DFT results

| Formula | Space group | System | Theory | Result |
|---|---|---|---|---|
| GeSb2S2Te2 | R3m | neutral Ge vacancy, 28-atom cell | rev-vdW-DF2 | average outward relaxation of the first-neighbor shell around the defect -0.085 Å; maximum host-atom displacement 0.200 Å |
| Ga3PAs2 | P3m1 | neutral P-on-Ga antisite (site 2 of 6), 36-atom cell, from the pure elements | MACE-MPA-0 (machine-learned potential) | ΔEf 2.2 eV |